Computed values

LiSc5Zr3N9 in Imm2 by DFT-r2SCAN -> bulk modulus 215 GPa
BiRhTe in P213, temperature: 600, bands: hse06, doping: 19 by Boltzmann transport at a constant relaxation time (r2SCAN's bands fitted to HSE06's, without spin-orbit coupling) -> Seebeck coefficient at 600 K and a hole concentration of 10¹⁹ cm⁻³ in the constant relaxation time approximation 374 μV/K, conductivity effective mass m*c for 10¹⁹ cm⁻³ p-type doping at 600 K 0.30 m_0, p-type complexity factor Nv*K* at 600 K and p = 10¹⁹ cm⁻³ 12.1, maximum p-type power factor at 600 K (τ = 10 fs) 79.9 μW/(cm K²), doping-optimized p-type power factor along the most favorable axis at 600 K for a 10 fs scattering time 79.9 μW/(cm K²), p-type PF_best/PF_worst at 600 K and the optimal doping for the best axis 1.0